TiGeSiO6 in P2 by r²SCAN => conduction-band effective mass 3.22 m_e
21R-SiC in R3m, +1.5% uniaxial strain along [0001] by PBE+D3(BJ) => conduction-band effective mass 0.52 m_e; vs experiment: unstrained SiC (α, P63mc): electron mass = 0.6 m_e (averaged effective mass)
cubic perovskite PbSnO3 by GLLB-SC => conduction-band effective mass 0.29 m_e
InAlB2N4 in R3m by LAK => conduction-band effective mass 0.45 m_e